First-principles data

r²SCAN ΔSCF on r²SCAN+rVV10 geometries run on α-cristobalite SiO2(101) with 4.9 single silanols per nm², O atom (in C4FeO4; bonded to C; O-C 1.15 Å; one of 2 alike) of the adsorbed product of the step Fe(CO)5 → Fe(CO)4* + CO, coverage 0.61 per nm² (remark: its lab check passed, but had no case like this; the product may have lower forms) finished: initial-state O 1s chemical shift referenced to the substrate signal = 1.05 eV
r²SCAN ΔSCF on r²SCAN+rVV10 geometries run on HfO2(-111) (monoclinic, clean surface), O atom (in C12H10Co2O6; bonded to C, and to Hf of the surface; O-C 1.17 Å, O-surface Hf 2.55 Å; one of 2 alike) of reacted dicobalt hexacarbonyl tert-butylacetylene (rearranged), coverage 0.76 per nm² (remark: not checked against measurements; other products may be lower) finished: initial-state part of the O 1s shift (relative to O bonded to C in gaseous CCTBA) = 0.66 eV